Computed values

According to r2SCAN, an O atom (bonded to 3 Ga; 3.18 Å from the defect) at interstitial H (charge -1; as H on metal; nearest metals Ga at 1.5 Å, Ga at 2.7 Å, Ga at 2.8 Å, Ga at 2.9 Å and Ga at 3.1 Å) in a-InGaO (In:Ga = 1:5) (remark: not checked against measurements; a learned potential made the glass; usually not the lowest form at this charge; without the cell's charged background, about 0.2 eV higher per unit of positive charge; with the core hole its sign may differ) has an initial-state O 1s binding energy relative to the average for oxygen in the defect-free film of -0.13 eV and an O 1s binding energy shift in the initial-state approximation, relative to the same atom without the defect of -0.19 eV.